Simulation summary

According to rigid-ion Morse (force field), BaMg2Ti2O7 (space group Cmm2) has a Debye temperature (elastic) of 543.3 K.
At the DFT-HSE06 level, the (100) surface of K2TlPO4 (space group Imm2) (5.7 Å film) shows a mean nearest-neighbour distance of 1.894 Å, a slab thickness between the outermost nuclei of 3.790 Å and a minimum interatomic distance of 1.534 Å.
At the DFT-r2SCAN level, the (001) surface of Pd3AgZn (space group C2/m) (21.1 Å film) shows a density of electronic states g(E) within roughly 0.2 eV on either side of the Fermi level of 0.363 states/eV per atom.
At the WC level, Ba2ZrPdO6 (space group Fm-3m) shows a computed max. energy gap near EF of 1.012 eV and a computed energy gap between occupied and unoccupied states of 1.012 eV.
According to vdW-DF-cx, orthorhombic Ba2SiO4 (space group Pnma) (remark: doubtful: it includes the strain energy of another functional's geometry) has an E_f of -3.2 eV atom⁻¹. In experiments on Ba2SiO4 (Pnma), the formation enthalpy is -2284.9 kJ/mol (298 K).
According to SG4, ZnSnBi2(110) (space group I-42d) (4.6 Å thick layer) has a computed E_gap of 0.4 eV.
According to r²SCAN+D3(BJ), V substituting for S in BaMgS2O8 (space group R-3) (25% V) has a total magnetic moment per cell of 1 Bohr magnetons and a largest single-site spin moment (m_max) of 0.306 Bohr magnetons.
According to MACE-MPA-0 (machine-learned potential), Ta4CoAl (space group P4/mcc) has a lowest Γ-point phonon frequency excluding acoustic modes (imaginary reported as negative) of 62.57 cm-1.